Simulation summary

Crystal  Space group  Case  Functional  Result
Zn12Al17  No. 217  -  r2SCAN meta-GGA  unscreened plasma energy of free electrons 5.83 eV; lowest plasmon 14.75 eV; plasmonic quality −ε1/ε2 at 633 nm 2.0; sunlight absorbed by an opaque piece 10 %; daylight through a 10 nm film 8 %; mean interband ε2 from 800 to 2500 nm 150
Cu3Sc2(SeO3)6  P21/c  -  r2SCAN meta-GGA  volume 14.3 Å³/atom
C8H8N4O2  No. 2  -  HSE06 hybrid DFT  computed band gap 3.79 eV
CsGaHP3O10  No. 5  -  HSE06 hybrid DFT  computed least direct gap 6.95 eV; computed band gap with spin-orbit coupling 6.88 eV
Sr2ZrGeS5  Cmc21  -  r2SCAN meta-GGA  mean electron effective mass 0.76 m_e
double perovskite Ba2HoRuO6  -  99Ru Mössbauer effect  r2SCAN meta-GGA  isomer shift against Ru metal (Ru) 0.08 mm/s; quadrupole coupling (Ru) 0.00 mm/s
SiO2  No. 36  -  r2SCAN shifted to the HSE06 gap  onset of direct absorption at 1 per μm 9.19 eV; computed onset above band gap 1.61 eV; onset of direct absorption at 10 per μm 9.52 eV; direct absorption at 589 nm 0.00 per μm; efficiency of an ideal solar cell 0.5 μm thick by direct absorption 0.0 %
Pd4CuAs2  No. 123  -  r2SCAN meta-GGA  plasma frequency 5.01 eV; rms Fermi velocity 4.36 ×10⁵ m/s; resistivity times mean free path 9.81 ×10⁻¹⁶ Ω m²; lowest plasma frequency 4.82 eV; highest plasma frequency 5.37 eV; resistivity times mean free path along best axis 9.62 ×10⁻¹⁶ Ω m²